- orthorhombic MgBa2Se3 [Pnma]: r²SCAN+rVV10 E_f -2.10 eV per atom
- orthorhombic MgY3N [Pmmm]: r²SCAN E_f -0.76 eV per atom
- tetragonal Rh2MgSc2 [P4/mbm]: r²SCAN E_f -0.77 eV per atom
- Ba2Bi2CuMgF14 [C2/c]: r²SCAN E_f -3.11 eV per atom
- hexagonal CuPt3Y2 [P63/mmc]: r²SCAN E_f -1.04 eV per atom
- tetragonal Nb2YbLiO6F [I-4m2]: r²SCAN E_f -3.06 eV per atom
- WMo4Rh5 [P4/mmm]: r²SCAN E_f -0.18 eV per atom
- triclinic Zn2HgTl2I6 [P-1]: r²SCAN+rVV10 E_f -0.60 eV per atom